DFT results

When NO2Ti2 (Immm) is calculated with DFT (r2SCAN), the width of the clear window above the lowest plasmon is 1.19 eV, the width of the hyperbolic range of photon energy is 1.45 eV, the chroma C* is 5, the lightness L* is 54, the redness a* is 0.00 and the yellowness b* is -5.
We ran r²SCAN+rVV10 on N5Sc3Zr2 (I4/mmm) and found that its width of the clear window above the lowest plasmon is 0.55 eV, its width of the hyperbolic range of photon energy is 0.00 eV, its chroma C* is 66, its lightness L* is 58, its redness a* is 61 and its yellowness b* is 23.
When N18Sc8Ti9Zn (P-31m) is calculated with DFT (r2SCAN), the width of the clear window above the lowest plasmon is 0.00 eV, the width of the hyperbolic range of photon energy is 0.00 eV, the chroma C* is 14, the lightness L* is 49, the redness a* is 0.00 and the yellowness b* is -14.
When MgNbO3 (R3c) is calculated with DFT (r2SCAN), the width of the clear window above the lowest plasmon is 2.79 eV, the width of the hyperbolic range of photon energy is 0.09 eV, the chroma C* is 40, the lightness L* is 25, the redness a* is 38 and the yellowness b* is -13.
We ran r²SCAN+rVV10 on La8Mg2P3S6 (P2/m) and found that its width of the clear window above the lowest plasmon is 0.00 eV, its width of the hyperbolic range of photon energy is 0.00 eV, its chroma C* is 23, its lightness L* is 42, its redness a* is 16 and its yellowness b* is -16.
When HfN3Y2 (C2/m) is calculated with DFT (r2SCAN), the width of the clear window above the lowest plasmon is 0.77 eV, the width of the hyperbolic range of photon energy is 0.00 eV, the chroma C* is 65, the lightness L* is 42, the redness a* is 65 and the yellowness b* is -1.
We ran DFT (r2SCAN) on CaTm5MgS8 (Cmc21) and found that its width of the clear window above the lowest plasmon is 1.38 eV, its width of the hyperbolic range of photon energy is 1.04 eV, its chroma C* is 21, its lightness L* is 48, its redness a* is 17 and its yellowness b* is 13.
We ran DFT (r2SCAN) on Li2MgGa (P-43m) and found that its width of the clear window above the lowest plasmon is 0.00 eV, its width of the hyperbolic range of photon energy is 0.00 eV, its chroma C* is 26, its lightness L* is 73, its redness a* is -14 and its yellowness b* is -22.